Calculated properties

We ran HSE06 with independent particles, at 589 nm on Cu₄Mg₂HfTiO₈ [C2] (wavelength: 589) and found that its index of refraction at λ = 589 nm (HSE06, if hν is below the direct bandgap) is 2.25 and its Δn at 589 nm (HSE06 bands, for hν < direct Eg) is 0.170. We ran HSE06 with independent particles, at 589 nm on Mg₂AsI₆Br [P1̄] (wavelength: 589) and found that its index of refraction at λ = 589 nm (HSE06, if hν is below the direct bandgap) is 2.36 and its Δn at 589 nm (HSE06 bands, for hν < direct Eg) is 0.206. When LiLuTi₂O₆ [Pmc2₁] (wavelength: 589) is calculated with HSE06 with independent particles, at 589 nm, the index of refraction at λ = 589 nm (HSE06, if hν is below the direct bandgap) is 2.17 and the Δn at 589 nm (HSE06 bands, for hν < direct Eg) is 0.076. We ran HSE06 with independent particles, at 589 nm on Mg₂GeO₄ [Fd3̄m] (wavelength: 589) and found that its index of refraction at λ = 589 nm (HSE06, if hν is below the direct bandgap) is 1.74 and its Δn at 589 nm (HSE06 bands, for hν < direct Eg) is 0.000.